First-principles data

DFT-HSE06 run on Ni5Co2Pt4 (Cm), on the lattice of Ni5Co2Cu4 finished: total magnetic moment per atom = 0.86 μ_B/atom
rev-vdW-DF2 run on BiFeO3 (P4mm) finished: formation energy per atom = -1.38 eV atom⁻¹
SOGGA run on Sr3N2 (P-3m1) finished: N(E) within ~0.2 eV of EF = 0.831 states/eV per atom
DFT-PBEsol run on SrCaSiO4 (Cmcm, #63) (remark: doubtful) finished: hole effective mass (harmonic mean over directions) = 1.125 mₑ
DFT-HSE06 run on MgAu2SiTe4 (I-42m) finished: ρ_calc = 6.511 g/cc, average nearest-neighbor distance = 2.626 Å, a = 6.303 Å, c = 12.28 Å, average distance from the Au site to its 4 nearest neighbors = 2.730 Å
DFT-PBEsol run on Ti3Nb2V2 (C2/m, #12) finished: N(E) within ~0.2 eV of EF = 1.532 states/eV per atom, shear modulus (VRH average) = 30.05 GPa, Hill-averaged Young's modulus = 84.45 GPa, ν (Hill average) = 0.405, vL (polycrystal) = 5.386 km s⁻¹, transverse wave speed cT in a polycrystalline solid = 2.151 km s⁻¹
DFT-PBEsol run on BaGe2O3 (C2/c, #15), pressure: 2 GPa finished: mean atomic volume = 17.8 A^3/atom
LDA+U run on NdCuIn3 (I4mm, #107) finished: N(E) within ~0.2 eV of EF = 0.294 states/eV per atom, electron spin polarization in an energy window around EF = -3.56 %, largest local magnetic moment (spin contribution) = 3.065 μB
r²SCAN-L run on Zr3Pd2Si4 (C2/m) finished: calculated VBM–CBM gap = 0.00 eV
WC run on CsCl-type TiRu, -1.5% strain along the [111] axis, no transverse cell relaxation finished: N(E) within ~0.2 eV of EF = 0.264 states/eV per atom, ⟨vF⟩ = 6.816 10⁵ m/s, energy difference ΔE with respect to the unstrained lattice = 3.605 meV per atom, stress along the uniaxial loading direction (positive for tension) = -5.571 GPa
PBEsol+D3(BJ) run on CuSn2Zn3O6 (P4mm, #99) (remark: doubtful: it includes the strain energy of another functional's geometry) finished: formation energy per atom = -0.99 eV atom⁻¹
DFT-HSE06 run on CaScSb2 (I4/mmm), +2.4% biaxial strain in the (001) plane finished: calculated VBM–CBM gap = 0.00 eV